With r²SCAN, we obtain for a Zn atom (bonded to 4 O at 1.91 to 2.03 Å) in amorphous InGaZnO₄ generated with a cooling rate of 3 K/ps (non-defective cell, melt-quench realization 7) (remark: such values missed their lab check; a learned potential made the glass) a C_Q(⁶⁷Zn) of 16.9 MHz and an asymmetry η_Q of the quadrupole coupling tensor of 0.51.

With r²SCAN, we obtain for a Zn atom (bonded to 4 O; 2.89 Å from the defect) at an O vacancy holding two H (charge 0; as two H on metals; the missing O was bonded to 1 In, 1 Ga and 1 Zn; nearest metals Ga at 2.2 Å, Zn at 2.2 Å, In at 2.3 Å, Zn at 3.3 Å and Zn at 3.5 Å) in amorphous In-Ga-Zn oxide (In:Ga:Zn = 1:3:6) (remark: such values missed their lab check; a learned potential made the glass) a C_Q(⁶⁷Zn) of -14.1 MHz and an asymmetry η_Q of the quadrupole coupling tensor of 0.40.

Calculations on a Zn atom (with a share of the trapped electrons; neighbours O at 1.89, 1.98 and 2.04 Å; nearest metal Ga at 2.38 Å; 3.44 Å from the defect) at an O vacancy holding one H (charge -1; as H on metal; the missing O was bonded to 1 In, 2 Ga and 1 Zn; nearest metals Zn at 1.8 Å, In at 2.2 Å, Ga at 2.4 Å, Ga at 3.1 Å and Zn at 3.4 Å) in amorphous multicomponent oxide with In, Ga and Zn cations in a mole ratio of 1:2:1 with r²SCAN (remark: such values missed their lab check; a learned potential made the glass; it may ionize in a larger cell; metals trap two of the electrons, and in HSE06 such forms are almost never as stable as charge +1) yield a C_Q(⁶⁷Zn) of 19.0 MHz and an asymmetry η_Q of the quadrupole coupling tensor of 0.43.

Calculations on a Zn atom (bonded to 4 O; 3.04 Å from the defect) at interstitial H (charge -1; as a hydroxyl; nearest metals In at 2.3 Å, In at 2.7 Å, Zn at 2.8 Å, In at 2.8 Å and Zn at 3.0 Å) in amorphous In-Zn-O with In:Zn = 1:1 with LAK on r2SCAN geometries (remark: such values missed their lab check; a learned potential made the glass; it may ionize in a larger cell; metals trap two of the electrons, and in HSE06 such forms are almost never as stable as charge +1; includes a lasting rearrangement of the glass) yield a C_Q(⁶⁷Zn) of 23.5 MHz.

With LAK on r2SCAN geometries, we obtain for a Zn atom (bonded to 4 O at 1.92 to 2.05 Å) in amorphous multicomponent oxide with In, Ga and Zn cations in a mole ratio of 2:2:1 (non-defective cell, melt-quench realization 7) (remark: such values missed their lab check; a learned potential made the glass; the sign means little, as η is near 1) a C_Q(⁶⁷Zn) of -21.7 MHz.

With HSE06 on r2SCAN geometries, we obtain for a Zn atom (bonded to 4 O; 2.84 Å from the defect) at an O vacancy holding two H (charge +2; as one H on metal and a hydroxyl; the missing O was bonded to 3 In and 1 Zn; nearest metals Zn at 2.1 Å, In at 2.1 Å, In at 2.2 Å, In at 2.7 Å and Zn at 2.8 Å) in amorphous In-Zn-O with In:Zn = 1:3 (remark: such values missed their lab check; a learned potential made the glass; the sign means little, as η is near 1) a C_Q(⁶⁷Zn) of -17.1 MHz.

Calculations on a Zn atom (bonded to 4 O at 1.94 to 2.07 Å) in amorphous Ga-Zn-O with Ga:Zn = 1:5 (non-defective cell, melt-quench realization 1) with LAK on r2SCAN geometries (remark: such values missed their lab check; a learned potential made the glass) yield a C_Q(⁶⁷Zn) of -16.8 MHz.

Calculations on a Zn atom (bonded to 4 O; 3.18 Å from the defect) at interstitial H (charge -1; as H on metal; nearest metals Zn at 1.7 Å, Zn at 1.8 Å, Zn at 2.7 Å, Zn at 3.1 Å and Zn at 3.2 Å) in amorphous multicomponent oxide with In, Ga and Zn cations in a mole ratio of 5:1:6 with HSE06 on r2SCAN geometries (remark: such values missed their lab check; a learned potential made the glass; usually not the lowest form at this charge) yield a C_Q(⁶⁷Zn) of -22.0 MHz.

With LAK on r2SCAN geometries, we obtain for a Zn atom (with a share of the trapped electrons; neighbours O at 1.97, 1.98 and 2.12 Å; nearest metal Ga at 2.33 Å; 3.91 Å from the defect) at interstitial H (charge -1; as a hydroxyl; nearest metals In at 2.6 Å, In at 2.6 Å, In at 3.2 Å, Ga at 3.3 Å and Zn at 3.7 Å) in amorphous multicomponent oxide with In, Ga and Zn cations in a mole ratio of 3:1:1 (remark: such values missed their lab check; a learned potential made the glass; metals trap two of the electrons, and in HSE06 such forms are almost never as stable as charge +1; the sign means little, as η is near 1) a C_Q(⁶⁷Zn) of 23.2 MHz and an asymmetry η_Q of the quadrupole coupling tensor of 0.88.

With HSE06 on r2SCAN geometries, we obtain for a Zn atom (bonded to 5 O at 1.97 to 2.29 Å) in amorphous multicomponent oxide with In, Ga and Zn cations in a mole ratio of 1:1:2 (non-defective cell, melt-quench realization 6) (remark: such values missed their lab check; a learned potential made the glass) a C_Q(⁶⁷Zn) of 31.1 MHz.

Calculations on a Zn atom (bonded to 5 O; to 4 O without the defect; 2.51 Å from the defect) at interstitial H (charge +1; as a hydroxyl; nearest metals Zn at 2.5 Å, Zn at 2.5 Å, Zn at 2.5 Å, In at 2.6 Å and In at 2.7 Å) in amorphous multicomponent oxide with In, Ga and Zn cations in a mole ratio of 2:1:2 with HSE06 on r2SCAN geometries (remark: such values missed their lab check; a learned potential made the glass; the structure isn't a minimum in HSE06) yield a C_Q(⁶⁷Zn) of 9.4 MHz.

With HSE06 on r2SCAN geometries, we obtain for a Zn atom (bonded to 4 O; 2.54 Å from the defect) at interstitial H (charge +1; as a hydroxyl; nearest metals Zn at 2.5 Å, In at 2.7 Å, Ga at 2.8 Å, Ga at 3.0 Å and In at 3.1 Å) in amorphous multicomponent oxide with In, Ga and Zn cations in a mole ratio of 3:1:2 (remark: such values missed their lab check; a learned potential made the glass; the structure isn't a minimum in HSE06; the sign means little, as η is near 1) a C_Q(⁶⁷Zn) of 22.7 MHz.

With HSE06 on r2SCAN geometries, we obtain for a Zn atom (bonded to 4 O; 3.28 Å from the defect) at an O vacancy holding one H (charge -1; as H on metal; the missing O was bonded to 4 Zn; nearest metals Zn at 1.8 Å, Zn at 1.9 Å, Zn at 2.1 Å, Zn at 2.7 Å and Zn at 3.1 Å) in amorphous In-Zn-O with In:Zn = 1:5 (remark: such values missed their lab check; a learned potential made the glass; it may ionize in a larger cell; metals trap two of the electrons, and in HSE06 such forms are almost never as stable as charge +1) a C_Q(⁶⁷Zn) of -19.1 MHz.

Calculations on a Zn atom (bonded to 4 O; 3.13 Å from the defect) at an O vacancy holding two H (charge +2; as one H on metal and a hydroxyl; the missing O was bonded to 2 Ga and 1 Zn; nearest metals Ga at 1.8 Å, Ga at 1.9 Å, Zn at 2.1 Å, Ga at 2.5 Å and Ga at 3.7 Å) in amorphous multicomponent oxide with In, Ga and Zn cations in a mole ratio of 2:1:1 with LAK on r2SCAN geometries (remark: such values missed their lab check; a learned potential made the glass) yield a C_Q(⁶⁷Zn) of -28.3 MHz.

With r²SCAN, we obtain for a Zn atom (bonded to 5 O at 1.99 to 2.27 Å) in amorphous Ga-Zn-O with Ga:Zn = 1:1 (non-defective cell, melt-quench realization 1) (remark: such values missed their lab check; a learned potential made the glass) a C_Q(⁶⁷Zn) of 18.6 MHz and an asymmetry η_Q of the quadrupole coupling tensor of 0.16.

Calculations on a Zn atom (bonded to 4 O; 3.81 Å from the defect) at an O vacancy holding two H (charge +2; as one H on metal and a hydroxyl; the missing O was bonded to 1 In, 1 Ga and 2 Zn; nearest metals Ga at 1.7 Å, Zn at 2.1 Å, Zn at 2.3 Å, In at 2.8 Å and Ga at 3.5 Å) in amorphous multicomponent oxide with In, Ga and Zn cations in a mole ratio of 1:3:2 with r²SCAN (remark: such values missed their lab check; a learned potential made the glass) yield a C_Q(⁶⁷Zn) of 26.6 MHz and an asymmetry η_Q of the quadrupole coupling tensor of 0.43.

With r²SCAN, we obtain for a Zn atom (bonded to 4 O; 3.23 Å from the defect) at an O vacancy holding one H (charge +1; as H on metal; the missing O was bonded to 1 In, 1 Ga and 1 Zn; nearest metals Ga at 1.8 Å, In at 2.1 Å, Zn at 2.4 Å, In at 3.2 Å and Zn at 3.3 Å) in amorphous multicomponent oxide with In, Ga and Zn cations in a mole ratio of 4:2:3 (remark: such values missed their lab check; a learned potential made the glass) a C_Q(⁶⁷Zn) of -21.5 MHz and an asymmetry η_Q of the quadrupole coupling tensor of 0.72.

With LAK on r2SCAN geometries, we obtain for a Zn atom (bonded to 4 O and 1 H; to 4 O without the defect; 1.94 Å from the defect) at interstitial H (charge -1; as H on metal; nearest metals Zn at 1.7 Å, Zn at 1.8 Å, Zn at 1.9 Å, In at 3.3 Å and In at 3.3 Å) in amorphous multicomponent oxide with In, Ga and Zn cations in a mole ratio of 5:1:3 (remark: such values missed their lab check; a learned potential made the glass; usually not the lowest form at this charge) a C_Q(⁶⁷Zn) of 12.7 MHz.

With LAK on r2SCAN geometries, we obtain for a Zn atom (bonded to 4 O at 1.95 to 2.08 Å) in amorphous multicomponent oxide with In, Ga and Zn cations in a mole ratio of 1:1:4 (non-defective cell, melt-quench realization 4) (remark: such values missed their lab check; a learned potential made the glass) a C_Q(⁶⁷Zn) of 17.0 MHz.

With LAK on r2SCAN geometries, we obtain for a Zn atom (bonded to 5 O at 1.99 to 2.20 Å) in amorphous multicomponent oxide with In, Ga and Zn cations in a mole ratio of 2:1:3 (non-defective cell, melt-quench realization 2) (remark: such values missed their lab check; a learned potential made the glass) a C_Q(⁶⁷Zn) of 16.9 MHz.

Calculations on a Zn atom (bonded to 4 O at 1.90 to 2.21 Å) in amorphous Ga-Zn oxide (Ga:Zn = 1:2) (defect-free, quenched sample 2) with HSE06 on r2SCAN geometries (remark: such values missed their lab check; a learned potential made the glass) yield a C_Q(⁶⁷Zn) of 27.4 MHz.

With LAK on r2SCAN geometries, we obtain for a Zn atom (bonded to 4 O at 1.96 to 2.00 Å) (the 3rd highest in coupling of 3 such) in amorphous In-Zn-O with In:Zn = 1:2 (non-defective cell, melt-quench realization 1) (remark: such values missed their lab check; a learned potential made the glass) a C_Q(⁶⁷Zn) of 7.6 MHz.